When MoCo2B4 (molybdenum cobalt boride) (Immm, orthorhombic) is calculated with r2SCAN + SOC + Boltzmann transport (remark: the same calculation in r2SCAN missed its lab check), the ρ_ph along the a axis at 373 K is 14.9 μΩ·cm, the electrical resistivity due to phonon scattering at 373 K, current along b is 12.4 μΩ·cm, the c-axis phonon-limited resistivity at 373 K is 20.7 μΩ·cm and the orientationally averaged phonon-limited resistivity at 373 K is 15.3 μΩ·cm.